Simulation summary

With DFT (PBE), we obtain for K2Na2Pb2PN3 (Fmm2, No. 42) an energy of mixing from KNaPbN2 and KNaPbP2 in the P-4m2 structure of 24.56 meV/atom.